Simulation summary

formula & system & method & result \\
\hline
product complex of the gas-phase reaction CoCp2 + Si(NH2)4 → Co(NH2)Cp + Si(NH2)3(cyclo[CHCHCHCHCH]) & doublet; second reactant: a molecular model of an amino group; surface modeled: silicon nitride & ωB97X-D3(BJ) & Co-C distance (bond that the reaction breaks) 4.41 Å; Co-C Mayer bond order (bond that the reaction breaks) 0.00; Si-N distance (bond that the reaction breaks) 1.97 Å; Si-N Mayer bond order (bond that the reaction breaks) 0.76; Co-N distance (bond that the reaction forms) 1.93 Å; Co-N Mayer bond order (bond that the reaction forms) 0.65 \\
transition state of the gas-phase reaction CoCp2 + C6H5OH → Co(OC6H5)Cp + CpH & doublet path; second reactant: a molecular model of a phenolic hydroxyl; surface modeled: an oxidised carbon mask, or a resist & ωB97X-D3(BJ) & Co-C distance (breaking bond) 2.17 Å; Co-C Mayer bond order (breaking bond) 0.89; H-O distance (breaking bond) 1.29 Å; H-O Mayer bond order (breaking bond) 0.33; Co-O distance (forming bond) 1.90 Å; Co-O Mayer bond order (forming bond) 0.50 \\